formula & symmetry & system & theory & remark & result \\
\hline
layer of adsorbed NH3 on β-Mo2N(001) with mixed Mo/N termination & - & 1.08 nm² cell & rev-vdW-DF2 & not checked against measurements; at best metastable in rev-vdW-DF2 & average adsorption energy per adsorbate at a coverage of 9.3 nm⁻² (negative if bound) -0.76 eV \\
polar orthorhombic (Pca21) HfO2 with Si on 6.25% of the cation sites & - & stress-free, one quasi-random Hf30Si2O64 cell & HSE06 & not checked against measurements & a 5.305 angstrom; unit-cell parameter b 4.997 angstrom; c-axis lattice parameter 5.038 angstrom \\
the first transition state in the aqueous cleavage of the Si-O bond of SiF3-OH by acid hydrolysis with H3O⁺ & - & 3 further explicit waters, etchant at 1 mol/L, associative path; at this point: Si-O forms & ωB97M-V/SMD//B3LYP-D4 & - & Si–O(leaving group) Wiberg bond index 0.79; IAO partial charge of the central Si 2.07 e; IAO charge q(O) of the leaving atom -0.90 e; Si-O WBO (bond being formed) 0.24 \\
NO on clean Ir(111) & - & coverage 0.98 per nm², intact & RPBE & - & length of the shortest adsorbate-to-surface N-Ir bond 2.08 angstrom \\
Ga2O3 (amorphous) & - & O atom (bonded to 3 Ga at 1.84 to 2.03 Å) (the lower in coupling of 2 such), defect-free, quenched sample 1 & r²SCAN & such values missed their lab check; a learned potential made the glass & ¹⁷O quadrupolar coupling constant C_Q 4.04 MHz; asymmetry ηQ of the quadrupole coupling tensor 0.46 \\
amorphous InGaZnO4 (cooled at 3 K/ps) & - & In atom (bonded to 6 O at 2.13 to 2.36 Å), defect-free, quenched sample 4 & r2SCAN with semicore states & such values missed their lab check, which had only other elements; a learned potential made the glass & ¹¹⁵In C_Q 268 MHz \\
gaseous BMe(NEtMe) & - & name: (ethylmethylamido)(methyl)boron & ωB97M-V//ωB97X-D3(BJ) & - & contribution of boron 2p atomic orbitals to the molecular orbital that loses an electron on vertical ionization 57 %; contribution of boron 2s atomic orbitals to the molecular orbital that loses an electron on vertical ionization 18 %; contribution of carbon 2p atomic orbitals to the molecular orbital that loses an electron on vertical ionization 7 %; contribution of hydrogen 1s atomic orbitals to the molecular orbital that loses an electron on vertical ionization 7 %; residual weight of the vertically ionized orbital after projecting out the occupied free-atom shells 6 %; hole-orbital RMS radius (vertical ionisation) 1.6 angstrom \\
MoOCl4 on NH-precovered Mo(110) (10.7 NH/nm²) & - & 1.12 nm² cell & rev-vdW-DF2 & this method missed its lab check on clean surfaces; the layer rearranges into a higher form than its reference, and a lower one may exist; an adsorbed state may be short-lived; it may split as it lands & change in E_ads with respect to the pristine surface (positive = less strongly bound) 2.68 eV \\
alpha-Si3N4 & P31c & vanadium-on-Si substitution, on the 6c site with 4 N neighbours at a mean 1.74 Å & HSE06 & this method missed its lab check on levels & luminescence band width at 300 K for capture of an electron by the defect with charge 0 0.69 eV \\
the gas-phase dissociative electron attachment e⁻ + n-C3F7OCH3 → CH3OCFCF2CF3⁻ + F & - & parent molecule: heptafluoropropyl methyl ether & ωB97M-V//ωB97X-D3(BJ) & not checked against measurements & thermodynamic energy threshold E_thr at 0 K 3.54 eV \\
a-Al2O3 with a surface OH coverage of 7.2 per nm² & - & reaction O-H* + AlMe3 → O-AlMe2* + CH4 (AlMe3 = trimethylaluminium) at a full inhibitor layer of acetic acid (bound by AcOH + OH* → C2H3O2* + H2O; 5.4 per nm²), 1.11 nm² cell, gas at 10 Pa & transition-state theory on rev-vdW-DF2//r2SCAN+rVV10 & not checked against measurements; from a constrained structure, not a true saddle; one patch of a glass that a learned potential made; the reference layer relaxed to a lower form; the slab has a lower form; with estimated vibrations & Arrhenius activation energy at 250 °C, relative to the adsorbed state 1.39 eV; common logarithm of the forward reaction rate coefficient (per second, from the adsorbed state) at 250 °C -0.3; lg(k_rev/s⁻¹), T = 250 °C 9.2; lg of the reactive collision probability at the surface at 250 °C -8.7 \\
wurtzite AlN with La on 33.3% of the cation sites & - & (0001) film at 0% biaxial strain, one quasi-random Al32La16N48 cell, single domain & GGA-PBEsol & not checked against measurements & piezoelectric stress coefficient e33 1.30 C m⁻²; piezoelectric stress coefficient e31 -0.87 C m⁻²; piezoelectric stress coefficient e15 -0.85 C m⁻²; piezoelectric modulus e31,f of a laterally clamped film -1.45 C m⁻² \\